First-principles data

When monoclinic ZnN<sub>4</sub>H<sub>8</sub>Cl<sub>2</sub> in C2/m is calculated with r2SCAN+rVV10, the number of electrons in occupied 3d states per Zn atom is 10, the mean energy of the filled zinc 3d states measured from the valence band edge is -4.56 eV, the number of electrons in occupied 2p states per N atom is 3.9, the mean energy of the filled nitrogen 2p states measured from the valence band edge is -5.44 eV, the number of electrons in occupied 1s states per H atom is 0.4 and the mean energy of the filled hydrogen 1s states measured from the valence band edge is -6.56 eV.
When tetragonal ZrCu<sub>2</sub>Ge<sub>2</sub> in I4/mmm is calculated with r²SCAN, the number of electrons in occupied 4d states per Zr atom is 3.2, the Zr 4d-band center vs. E<sub>F</sub> (occupied states) is -2.68 eV, the number of electrons in occupied 3d states per Cu atom is 9.7, the Cu 3d-band center vs. E<sub>F</sub> (occupied states) is -4.15 eV, the number of electrons in occupied 4s states per Ge atom is 1.4 and the Ge 4s-band center vs. E<sub>F</sub> (occupied states) is -10.19 eV.
When γ-Ag<sub>3</sub>SI is calculated with r²SCAN, the number of electrons in occupied 4d states per Ag atom is 9.9, the mean energy of the filled silver 4d states measured from the valence band edge is -3.30 eV, the number of electrons in occupied 3p states per S atom is 4.9, the mean energy of the filled sulfur 3p states measured from the valence band edge is -2.96 eV, the number of electrons in occupied 5p states per I atom is 5.5 and the mean energy of the filled iodine 5p states measured from the valence band edge is -2.47 eV.
We ran r2SCAN+rVV10 on trigonal NaAgReCl<sub>6</sub> in P-31c and found that its number of electrons in occupied 4d states per Ag atom is 9.9, its mean energy of the filled silver 4d states measured from the valence band edge is -2.11 eV, its number of electrons in occupied 5d states per Re atom is 5.0, its mean energy of the filled rhenium 5d states measured from the valence band edge is -3.12 eV, its number of electrons in occupied 3p states per Cl atom is 5.4 and its mean energy of the filled chlorine 3p states measured from the valence band edge is -3.08 eV.
When orthorhombic Hf<sub>2</sub>ZrC<sub>3</sub> in Pnma is calculated with r²SCAN, the number of electrons in occupied 5d states per Hf atom is 2.7, the number of electrons in occupied 4d states per Zr atom is 2.7, the number of electrons in occupied 2p states per C atom is 3.3 and the C 2p-band center vs. E<sub>F</sub> (occupied states) is -2.74 eV.
When Zr2InC MAX phase in P63/mmc is calculated with r²SCAN, the number of electrons in occupied 2p states per C atom is 3.3 and the C 2p-band center vs. E<sub>F</sub> (occupied states) is -3.18 eV.
We ran r²SCAN on hexagonal Zr<sub>3</sub>Ni<sub>2</sub>PdAl<sub>3</sub> in P-62m and found that its number of electrons in occupied 3p states per Al atom is 2.4 and its Al 3p-band center vs. E<sub>F</sub> (occupied states) is -2.87 eV.
When cubic KSrHgSb in F-43m is calculated with r2SCAN+rVV10, the number of electrons in occupied 5p states per Sb atom is 4.8 and the mean energy of the filled antimony 5p states measured from the valence band edge is -0.97 eV.
We ran r²SCAN on tetragonal K<sub>2</sub>TlCd<sub>2</sub>F<sub>7</sub> in I4/mmm and found that its number of electrons in occupied 4d states per Cd atom is 9.9, its mean energy of the filled cadmium 4d states measured from the valence band edge is -5.09 eV, its number of electrons in occupied 2p states per F atom is 5.8 and its mean energy of the filled fluorine 2p states measured from the valence band edge is -1.88 eV.
When tetragonal Ca<sub>5</sub>Pt<sub>3</sub> in I4/mcm is calculated with r²SCAN, the number of electrons in occupied 5d states per Pt atom is 9.5 and the Pt 5d-band center vs. E<sub>F</sub> (occupied states) is -2.93 eV.
We ran r²SCAN on orthorhombic Sr<sub>2</sub>Pd<sub>3</sub>Al<sub>5</sub> in Ibam and found that its number of electrons in occupied 4d states per Pd atom is 9.4, its Pd 4d-band center vs. E<sub>F</sub> (occupied states) is -3.57 eV, its number of electrons in occupied 3p states per Al atom is 2.3 and its Al 3p-band center vs. E<sub>F</sub> (occupied states) is -2.62 eV.
When K2CdSb(SH)S3 in P-1 is calculated with r2SCAN+rVV10, the number of electrons in occupied 3p states per K atom is 6.0, the mean energy of the filled potassium 3p states measured from the valence band edge is -12.87 eV, the number of electrons in occupied 4d states per Cd atom is 10, the mean energy of the filled cadmium 4d states measured from the valence band edge is -7.45 eV, the number of electrons in occupied 5s states per Sb atom is 1.7 and the mean energy of the filled antimony 5s states measured from the valence band edge is -8.10 eV.
We ran r2SCAN+U on MgFe2Mo2O8Cl2 in C2/m and found that its number of electrons in occupied 3d states per Fe atom is 6.1, its mean energy of the filled iron 3d states measured from the valence band edge is -3.43 eV, its number of electrons in occupied 4d states per Mo atom is 3.4, its mean energy of the filled molybdenum 4d states measured from the valence band edge is -5.51 eV, its number of electrons in occupied 2p states per O atom is 4.9 and its mean energy of the filled oxygen 2p states measured from the valence band edge is -3.98 eV.
We ran r²SCAN on orthorhombic ScCmO<sub>3</sub> in Pnma and found that its number of electrons in occupied 2p states per O atom is 4.9 and its mean energy of the filled oxygen 2p states measured from the valence band edge is -2.32 eV.
When orthorhombic Hf<sub>2</sub>TiNi<sub>2</sub> in Immm is calculated with r²SCAN, the number of electrons in occupied 5d states per Hf atom is 3.1, the Hf 5d-band center vs. E<sub>F</sub> (occupied states) is -2.03 eV, the number of electrons in occupied 3d states per Ti atom is 3.0, the Ti 3d-band center vs. E<sub>F</sub> (occupied states) is -1.84 eV, the number of electrons in occupied 3d states per Ni atom is 8.8 and the Ni 3d-band center vs. E<sub>F</sub> (occupied states) is -2.66 eV.
We ran r2SCAN+rVV10 on monoclinic C<sub>8</sub>H<sub>13</sub>Br<sub>2</sub>NO<sub>4</sub> in P2<sub>1</sub> and found that its number of electrons in occupied 2p states per C atom is 2.8, its mean energy of the filled carbon 2p states measured from the valence band edge is -4.66 eV, its number of electrons in occupied 1s states per H atom is 0.7, its mean energy of the filled hydrogen 1s states measured from the valence band edge is -4.94 eV, its number of electrons in occupied 2p states per O atom is 4.4 and its mean energy of the filled oxygen 2p states measured from the valence band edge is -3.24 eV.
We ran r2SCAN+rVV10 on TlNbOCl4 in C2 and found that its number of electrons in occupied 6s states per Tl atom is 1.9, its mean energy of the filled thallium 6s states measured from the valence band edge is -2.85 eV, its number of electrons in occupied 6p states per Tl atom is 0.5, its mean energy of the filled thallium 6p states measured from the valence band edge is -2.54 eV, its number of electrons in occupied 4d states per Nb atom is 2.8 and its mean energy of the filled niobium 4d states measured from the valence band edge is -3.63 eV.
When monoclinic Ba<sub>6</sub>Sb<sub>2</sub>PN in P2<sub>1</sub>/c is calculated with r2SCAN+rVV10, the number of electrons in occupied 3p states per P atom is 4.9, the mean energy of the filled phosphorus 3p states measured from the valence band edge is -0.88 eV, the number of electrons in occupied 2p states per N atom is 4.8 and the mean energy of the filled nitrogen 2p states measured from the valence band edge is -0.90 eV.
When RuVCl6 in P31m is calculated with r2SCAN+U+rVV10, the number of electrons in occupied 4d states per Ru atom is 6.5, the mean energy of the filled ruthenium 4d states measured from the valence band edge is -2.99 eV, the number of electrons in occupied 3d states per V atom is 3.5, the mean energy of the filled vanadium 3d states measured from the valence band edge is -2.39 eV, the number of electrons in occupied 3p states per Cl atom is 5.3 and the mean energy of the filled chlorine 3p states measured from the valence band edge is -3.56 eV.
When trigonal KNaPuBr<sub>6</sub> in P-31c is calculated with r2SCAN+U, the number of electrons in occupied 3p states per K atom is 6.0, the mean energy of the filled potassium 3p states measured from the valence band edge is -11.86 eV, the number of electrons in occupied 6d states per Pu atom is 2.3, the number of electrons in occupied 5f states per Pu atom is 4.9, the mean energy of the filled plutonium 5f states measured from the valence band edge is -1.70 eV and the number of electrons in occupied 4p states per Br atom is 5.4.
When tetragonal Sr<sub>2</sub>MgAg<sub>3</sub>Al<sub>4</sub> in P-4m2 is calculated with r²SCAN, the number of electrons in occupied 4d states per Ag atom is 9.8, the Ag 4d-band center vs. E<sub>F</sub> (occupied states) is -5.38 eV, the number of electrons in occupied 3p states per Al atom is 2.7 and the Al 3p-band center vs. E<sub>F</sub> (occupied states) is -2.09 eV.
When hexagonal VRhGa in P6<sub>3</sub>/mmc is calculated with r²SCAN, the number of electrons in occupied 3d states per V atom is 3.9, the V 3d-band center vs. E<sub>F</sub> (occupied states) is -1.76 eV, the number of electrons in occupied 4d states per Rh atom is 8.4, the Rh 4d-band center vs. E<sub>F</sub> (occupied states) is -3.06 eV, the number of electrons in occupied 4s states per Ga atom is 1.1 and the Ga 4s-band center vs. E<sub>F</sub> (occupied states) is -7.67 eV.
We ran r2SCAN+rVV10 on Rb3Pb2NpSe6 in C2/m and found that its number of electrons in occupied 4p states per Rb atom is 6.0, its Rb 4p-band center vs. E<sub>F</sub> (occupied states) is -10.69 eV, its number of electrons in occupied 6s states per Pb atom is 1.9, its Pb 6s-band center vs. E<sub>F</sub> (occupied states) is -6.77 eV, its number of electrons in occupied 6p states per Pb atom is 1.6 and its number of electrons in occupied 6d states per Np atom is 2.4.
When hexagonal La<sub>2</sub>Si<sub>3</sub>O<sub>9</sub> in P6<sub>3</sub>/m is calculated with r²SCAN, the number of electrons in occupied 2p states per O atom is 5.0 and the mean energy of the filled oxygen 2p states measured from the valence band edge is -2.27 eV.